DFT results

Within DFT-PBEsol, neutral F in an interstitial position (Fᵢ) in BeH₂ (space group I-42d, tetragonal) (48-atom cell, from the pure elements) is found to have a ΔE_f of -2.21 eV.

Mg₆STe₃Se₂ (space group C2/m, monoclinic) was studied in N12, where its compression modulus equals 54 GPa.

O substituting for B in CrB-type NbB (space group Cmcm) (1 in 14) was studied in DFT-r2SCAN, where its ΔE_sub equals -0.06 eV.

A neutral Zr-on-Ta antisite defect (ZrTa) in Zr₂TaRh (space group P4/mmm, tetragonal) (32-atom cell) was studied in DFT-r2SCAN, where its electronic density of states near the Fermi level (within about 0.4 eV) equals 0.851 states/eV per atom.

Within DFT-PBEsol, a neutral In vacancy (13-fold site) in Ni6AuAg3In2 (space group P3m1) (36-atom cell, from the pure elements) is found to have a ΔE_f of 2.29 eV.

Within r2SCAN+SOC, the (110) surface plane of Ta₈Nb (space group I4/mmm, tetragonal) (13.9 Å film) is found to have an electronic density of states near the Fermi level (within about 0.2 eV) of 1.313 states/eV per atom.

Within HISS, the (010) surface plane of MgZn₃S₄ (space group Cm, monoclinic) (5.8 Å film) is found to have an E_vac − E_VBM of 7.25 eV.

A neutral Fe-on-Ni antisite defect (FeNi) (site 4 of 4) in Fe₄Co₅Ni₇ (space group P2/m, monoclinic) (32-atom cell) was studied in HISS, where its electronic density of states near the Fermi level (within about 0.4 eV) equals 0.231 states/eV per atom, its spin polarization ratio near the Fermi energy equals -14.82 %, its total spin magnetic moment of the cell equals 57.3 μB and its largest on-site spin moment equals 3.398 μB.